First-principles data

LAK on r2SCAN geometries gives a Zn atom (neighbours O at 1.95, 2.05, 2.12 and 2.42 Å; H at 1.74 Å; nearest metal Ga at 2.96 Å; 1.74 Å from the defect) at an O vacancy with one H 2.3 Å away (charge -1; as H on metal; the missing O was bonded to 2 Ga and 1 Zn; the metals nearest to the vacant site are Ga at 1.6 Å, Ga at 1.8 Å, Zn at 2.5 Å, Zn at 2.9 Å and Zn at 3.3 Å) in a-Ga-Zn-O (cation ratio Ga:Zn = 1:5) (remark: such values missed their lab check; a learned potential made the glass; metals trap two of the electrons, and in HSE06 such forms are almost never as stable as charge +1) a zinc-67 quadrupolar coupling C_Q of 40.1 MHz and an electric field gradient asymmetry parameter of 0.28.